Calculations on Sn2PtS3Se3 (P3m1) with PET-OMat-S+D3(BJ) (machine-learned potential) yield an energy of formation of -0.4 eV/atom.
With rVV10, we obtain for Sb4Se3 (R-3m) (-2% uniaxial strain along [1-100]) a lowest optical phonon at the zone centre (negative if imaginary) of 28.05 cm⁻¹.
Calculations on TlInSeBr6 (I-4) with DFT-PBEsol yield a lowest optical phonon at the zone centre (negative if imaginary) of 19.77 cm⁻¹, a mean electronic relative permittivity of 6.819 and a long-wavelength refractive index (mean over directions) of 2.611.
Calculations on ScSbNi2O6 (R3) (-0.5% biaxial strain in the (11-20) plane) with GW (G0W0 from r²SCAN) (remark: not the ground state) yield a computed band gap of 4.0 eV.
With PET-OMat-S (machine-learned potential), we obtain for SnGe4SiN8 (R3m) a lowest optical phonon at the zone centre (negative if imaginary) of 117.9 cm⁻¹, a mean lattice thermal conductivity at 300 K of 19.45 W/(m K), a lattice thermal conductivity across the c axis at 300 K of 17.93 W/(m K), a lattice thermal conductivity along the c axis at 300 K of 22.47 W/(m K) and a mean lattice thermal conductivity at 300 K with a single isotope of each element of 20.56 W/(m K).
Calculations on AgPN2 (I-42d) with ωB97X yield a computed smallest direct gap of 9.341 eV.
With WC, we obtain for Pb5ZnS6 (P-3m1) (remark: doubtful: it includes the strain energy of another functional's geometry) an energy of formation of -0.5 eV/atom.
With DFT-HSE06, we obtain for MgPd5 (Cmmm) (+2.4% biaxial strain in the (001) plane) a volume of 15 Å³/atom.
With DFT (LDA), we obtain for YScSeS (Cm) (remark: doubtful: it includes the strain energy of another functional's geometry) an energy of mixing from Sc2SeS and Y2SeS in the R3m structure of 21.48 meV/atom.
Calculations on AgMgSbO4 (I-4) with DFT-PBEsol yield an elastic constant C33 of 58.20 GPa, an elastic constant C44 of 14.93 GPa, a Poisson's ratio (Hill average) of 0.414, a longitudinal speed of sound in a polycrystal of 3.830 km/s, a transverse speed of sound in a polycrystal of 1.469 km/s and an elastic Debye temperature of 193.6 K.
Calculations on Ba2Y2Ag2SeS5 (Cm) with DFT-PBEsol (remark: doubtful) yield a mean electronic relative permittivity of 7.272 and a long-wavelength refractive index (mean over directions) of 2.697.
With AK13, we obtain for AuInS2 (R-3m) a mean electronic relative permittivity of 5.949 and a long-wavelength refractive index (mean over directions) of 2.439.
Calculations on InGa2Al3Sb6 (Pmm2) with SCAN yield a hole mass (harmonic mean over directions) of 0.097 m_e.
Calculations on In5N2As3 (Imm2) with PET-MAD-S 1.6 (machine-learned potential) yield an energy of formation of -0.1 eV/atom.
With DFT-HSE06, we obtain for AgZn2InSe4 (I-42m) (-1.5% biaxial strain in the (001) plane) a volume of 25 Å³/atom.
With HISS, we obtain for Ta3Mg (P4/mmm) a volume of 19 Å³/atom.